DFT results

Calculations on Bi2Sb2Se3Te3 (Cm) with PET-MAD-S 1.6 (machine-learned potential) yield a softest optical mode frequency at q = 0 (negative if unstable) of 36.44 cm-1.